First-principles data

Compound & Symmetry & System & Method & Result \\
\hline
tetragonal BaFe₂C₂ & #139 & substitutional Al on the Fe site, 1 out of 10 & DFT-HSE06 & DOS within ~0.4 eV of EF 0.326 states/eV per atom \\
orthorhombic TiRuTaVO₈ & #44 & - & MACE-MPA-0 (machine-learned potential) & polycrystalline shear modulus in the Voigt-Reuss-Hill approximation 71.87 GPa; Young's modulus (Voigt–Reuss–Hill average) 190.7 GPa; highest zone-center phonon frequency of the computed cell 746.7 1/cm; Poisson's ratio (Hill) 0.326; longitudinal acoustic velocity (polycrystalline average) 6.670 km/s; polycrystalline shear wave velocity 3.387 km/s \\